When KCu4P3 (R-3m) is calculated with hybrid DFT (HSE06), the E_f is -0.06 eV/atom. We ran optB88-vdW on hR24-WB3 (R-3m) and found that its E_f is -0.28 eV/atom. We ran DFT (r2SCAN) on Sn7STe6 (R-3m) and found that its E_f is -0.27 eV/atom. We ran PBEsol+D3(BJ) on Cs2NaLiZn2O4 (Cm) (remark: doubtful: it includes the strain energy of another functional's geometry) and found that its E_f is -1.48 eV/atom.